Calculated properties

HSE06 hybrid DFT gives the Si-site vacancy in the interface region of SiO2 on a 4H-SiC(11-20) substrate (4-fold C-coordinated site in 4H-SiC, 2.3 Å away from interface 1) (remark: one site in one model; this method missed its lab check) a vertical -2 → -3 trap level referenced to the VBM of 4H-SiC of 3.50 eV, an E(q = -3, geometry of q = -2) − E(q = -3, relaxed geometry) of 0.40 eV, a vertical -3 → -2 trap level referenced to the VBM of 4H-SiC of 2.66 eV, an E(q = -2, geometry of q = -3) − E(q = -2, relaxed geometry) of 0.44 eV and a mass-weighted structural difference between the equilibrium geometries in charge states -2 and -3 of 1.0 amu^½ Å.